Computed values

Task: estimate the r²SCAN+rVV10//rev-vdW-DF2 result for the reaction Rh(C2H4)2(Cp)* → Rh(C2H4)2* + (Cp)* on Rh(111) precovered with 1.3 (Cp) per nm² (1.57 nm² cell) (remark: the same calculation in rev-vdW-DF2 missed its lab check on clean surfaces' barriers; the path may rise further; any barrier to entering the layer is left out; only an estimate, as no saddle converged; the slab's lower magnetic state isn't used).
Answer: ETS − E(gas-phase reactant) -0.88 eV

Q: What does rev-vdW-DF2 give for the bond-breaking step NH₃* → NH₂* + hydrogen adatom on molybdenum (321) with a preadsorbed N(CH₃)₂ density of 3.6 nm⁻² (1.11 nm² cell) (remark: this method missed its lab check on clean surfaces' barriers; any barrier to entering the layer is left out)?
A: The ETS − E(gas-phase reactant) is -0.09 eV.

Task: estimate the optB88-vdW//rev-vdW-DF2 result for the reaction Ru(C6H6)(chd)* → Ru(chd)* + C6H6* on Ru(10-15) precovered with 5.9 O per nm² (1.69 nm² cell, chd: 1,3-cyclohexadiene) (remark: the same calculation in rev-vdW-DF2 missed its lab check on clean surfaces' barriers; the layer rearranges into a higher form than its reference, and a lower one may exist; the search may have missed a lower arrangement of the layer).
Answer: ETS − E(gas-phase reactant) -2.96 eV

Q: What does optB88-vdW//rev-vdW-DF2 give for Ir(hfac)(CO)₂* → Ir(CF₃C(O)CC(CF₃)O)(CO)₂* + H* on Ir(111) with 11.2 Al atoms nm⁻² preadsorbed (1.61 nm² cell, hfac: hexafluoroacetylacetonate) (remark: the same calculation in rev-vdW-DF2 missed its lab check on clean surfaces' barriers; the surface itself rearranges; the layer rearranges into a higher form than its reference, and a lower one may exist; the search may have missed a lower arrangement of the layer; only an estimate, as no saddle converged; further bonds break past the saddle)?
A: The ETS − E(gas-phase reactant) is -3.61 eV.